First-principles data

Formula & Case & Functional & Remark & Result \\
\hline
(101)-oriented SiO2 in the alpha-cristobalite phase with 4.9 surface Cl atoms per nm² & etch step (*O)3SiCl + HCl(g) → (*O)2SiCl2 + *OH (HCl breaking the Si-O back bond), in-plane cell area of 1.63 nm² & HSE06-D3(BJ)//r²SCAN+rVV10 with a ωB97M-V cluster correction & not checked against measurements & pre-reaction adsorption energy (negative = favorable) -0.19 eV; reaction energy from separated reactants to product 0.86 eV \\
Ge(111) with one F bonded to every outermost Ge atom & etch step Cl2(g) → Cl (on its neighbour Ge) + Cl (on the site's own Ge), with the surface's Ge-Ge (the named bond) parted (the first reaction of Cl2 near the Ge-Ge back bond of (*Ge)2GeF2; once the site has reacted with 1 F2), cell area 1.25 nm² & HSE06-D3(BJ)//r²SCAN+rVV10 with a ωB97M-V cluster correction & not checked against measurements; an adsorbed atom starts beneath the surface & pre-reaction adsorption energy, negative for a bound state -0.22 eV; reaction energy from the separated reactants to the product -1.49 eV \\